First-principles data

When ThCa₂Sb₂I₂ [No. 166] is calculated with r2SCAN+rVV10, the magnetic moment is 0.00 μB/atom.
We ran rev-vdW-DF2 on InTeI [No. 14] and found that its magnetic moment is 0.00 μB/atom.
When AuSb2 [Pa-3] is calculated with r2SCAN, the magnetic moment is 0.00 μB/atom.
We ran r2SCAN on BaZnInPb2 [I4mm] and found that its magnetic moment is 0.00 μB/atom.
When NiCuSb [P63/mmc] is calculated with r2SCAN, the magnetic moment is 0.00 μB/atom.
When LiAcSb2Se [P21/m] is calculated with r2SCAN+rVV10, the magnetic moment is 0.00 μB/atom.
When potassium magnesium beryllium fluoride (K₂Mg₂Be₃F₁₂) [No. 198] is calculated with r2SCAN, the magnetic moment is 0.00 μB/atom.
When sodium molybdenum sulfide (NaMo₂S₄) [No. 13] is calculated with r2SCAN, the magnetic moment is 0.00 μB/atom.
We ran r2SCAN+U on nickel cobalt oxide (Ni₃CoO₄) [No. 166] and found that its magnetic moment is 0.12 μB/atom.
We ran r2SCAN on HfWTc₂ intermetallic [No. 225] and found that its magnetic moment is 0.00 μB/atom.
When Ca5MgSe [R3m] is calculated with r2SCAN, the magnetic moment is 0.07 μB/atom.
We ran r2SCAN+rVV10 on Ti₂Na₂As₂H [No. 139] and found that its magnetic moment is 0.00 μB/atom.
We ran r2SCAN on sodium thallium sulfide (NaTlS₂) [No. 166] and found that its magnetic moment is 0.00 μB/atom.
We ran PBEsol on zirconium niobium antimonide (Zr₈Nb₂Sb₇) [No. 162] and found that its magnetic moment is 0.00 μB/atom.
We ran r2SCAN+rVV10 on potassium copper tantalum sulfide (KCu₂TaS₄) [No. 40] and found that its magnetic moment is 0.00 μB/atom.
When Pt₃Al₄ intermetallic [No. 123] is calculated with r2SCAN, the magnetic moment is 0.00 μB/atom.
We ran HSE06 on In₂GeSiO₆ [No. 163] and found that its magnetic moment is 0.00 μB/atom.
When defect chalcopyrite zinc gallium telluride [No. 82] is calculated with r2SCAN, the magnetic moment is 0.00 μB/atom.
When boron phosphide [No. 160] is calculated with r2SCAN, the magnetic moment is 0.00 μB/atom.
When TiCaOF₄ [No. 7] is calculated with r2SCAN, the magnetic moment is 0.00 μB/atom.
When cesium lithium telluride (CsLiTe) [No. 194] is calculated with HSE06, the magnetic moment is 0.00 μB/atom.
We ran r2SCAN on sodium lithium zinc selenide (NaLiZnSe₂) [No. 119] and found that its magnetic moment is 0.00 μB/atom.
We ran r2SCAN+rVV10 on rubidium thallium silver chloride (Rb₂TlAgCl₆) [No. 225] and found that its magnetic moment is 0.00 μB/atom.
We ran r2SCAN+rVV10 on K₂NaB₃F₁₂ [No. 4] and found that its magnetic moment is 0.00 μB/atom.
We ran r2SCAN on LiGaH4 [I-4] and found that its magnetic moment is 0.00 μB/atom.
We ran r2SCAN on CsIrS2 [P63/mmc] and found that its magnetic moment is 0.00 μB/atom.
When Pb₂OF₂ [No. 132] is calculated with r2SCAN, the magnetic moment is 0.00 μB/atom.
When sodium iron aluminum silicide (NaFe₂Al₆Si₃) [No. 191] is calculated with PBE, the magnetic moment is 0.00 μB/atom.
We ran r2SCAN on W₄Tc intermetallic [No. 87] and found that its magnetic moment is 0.00 μB/atom.
We ran r2SCAN on BaLa2O4 [Pnma] and found that its magnetic moment is 0.00 μB/atom.
We ran r2SCAN on gold thorium nitride (AuThN) [No. 129] and found that its magnetic moment is 0.00 μB/atom.
When ScCuSn intermetallic [No. 186] is calculated with r2SCAN+rVV10, the magnetic moment is 0.00 μB/atom.